Computed values

InAlO3 (space group R-3c) by DFT (PBEsol) -> density 6.331 g/cm³, mean distance to the nearest neighbour 1.943 Å, lattice constant a 5.182 Å, lattice constant c 12.84 Å, mean distance from the In site to its 3 nearest neighbours 2.070 Å
CuAu-ordered AlGaAs2 (space group P-4m2) by DFT (PBEsol) -> density 4.489 g/cm³, mean distance to the nearest neighbour 2.455 Å, lattice constant a 4.012 Å, lattice constant c 5.666 Å, mean distance from the As site to its 4 nearest neighbours 2.456 Å
CdZnIn4O8 (space group F-43m), -1% biaxial strain in the (110) plane by DFT (PBEsol) -> density 6.921 g/cm³, mean distance to the nearest neighbour 2.112 Å, shortest distance from Zn to its first shell of neighbours 2.040 Å, longest distance from Zn to its first shell of neighbours 2.059 Å, strain normal to the (110) plane 1.023 %
SrCaScGeO6 (space group F-43m) by DFT (PBEsol) -> density 4.750 g/cm³, mean distance to the nearest neighbour 2.066 Å, lattice constant a 7.815 Å, mean distance from the Ge site to its 6 nearest neighbours 1.871 Å
Fe6CoNi (space group P4/mmm) by DFT (PBEsol) -> density 8.530 g/cm³, mean distance to the nearest neighbour 2.424 Å, lattice constant a 3.975 Å, lattice constant c 5.577 Å, mean distance from the Co site to its 14 nearest neighbours 2.585 Å
PbVNSb (space group P3m1) by DFT (PBE) -> density 7.882 g/cm³, mean distance to the nearest neighbour 2.331 Å, lattice constant a 3.309 Å, lattice constant c 8.753 Å, mean distance from the V site to its 3 nearest neighbours 1.914 Å
MgZr4O8 (space group R-3m) by DFT (PBEsol) -> density 4.810 g/cm³, mean distance to the nearest neighbour 2.132 Å, lattice constant a 6.433 Å, lattice constant c 14.95 Å, mean distance from the Zr site to its 6 nearest neighbours 2.143 Å
PdCu7In4 (space group P-3m1) by r2SCAN meta-GGA -> density 9.307 g/cm³, mean distance to the nearest neighbour 2.631 Å, lattice constant a 4.368 Å, lattice constant c 10.91 Å, mean distance from the Pd site to its 8 nearest neighbours 2.765 Å
NbWAl (space group P-6m2) by DFT (PBEsol) -> density 10.24 g/cm³, mean distance to the nearest neighbour 2.667 Å, lattice constant a 4.596 Å, lattice constant c 2.692 Å, mean distance from the Nb site to its 11 nearest neighbours 2.836 Å
Ga2AlP3 (space group Imm2) by DFT (PBE) -> density 3.437 g/cm³, mean distance to the nearest neighbour 2.382 Å, lattice constant a 3.897 Å, lattice constant b 11.68 Å, lattice constant c 5.503 Å, mean distance from the P site to its 4 nearest neighbours 2.385 Å
Pb4SSe3 (space group Imm2) by DFT-LDA -> density 6.953 g/cm³, mean distance to the nearest neighbour 2.887 Å, lattice constant a 5.037 Å, lattice constant b 12.01 Å, lattice constant c 8.664 Å, mean distance from the Pb site to its 4 nearest neighbours 2.918 Å
InHgO (space group Pmmm), at p = 15 GPa by DFT (PBEsol) -> density 11.20 g/cm³, mean distance to the nearest neighbour 2.282 Å, mean distance from the Hg site to its 2 nearest neighbours 2.333 Å